{"formula": "N on O's site near the interface of SiO2 on Si(001)", "case": "distance to interface 2 = 1.3 Å, in a-SiO2, Si coordination number 2", "xc": "HISS", "remark": "one site in one model; includes a wider rearrangement of the stack; the same calculation in HSE06 missed its lab check", "Fermi energy relative to the Si VBM at which charge states 0 and -1 are equally stable [eV]": 0.03}
{"formula": "Si vacancy–H complex near the HfSiO4/Si(001) interface", "case": "depth 3.1 Å in the Si, upper (001) face against HfSiO4, interface 1", "xc": "HSE06", "remark": "one site in one model; one charge is only metastable; the defect moves or rebonds away from this site; its rebonding leaves an atom further out short of a bond; its depth differs with its charge; this method missed its lab check", "Fermi energy relative to the Si VBM at which charge states +3 and +2 are equally stable [eV]": -0.25, "Fermi energy relative to the Si VBM at which charge states +3 and +1 are equally stable [eV]": -0.30, "Fermi energy relative to the Si VBM at which charge states +2 and +1 are equally stable [eV]": -0.34}